First-principles data

Formula, Symmetry, Method, Volume [Å³ per atom]
Ru3P2, P-3m1, DFT-r2SCAN, 13.8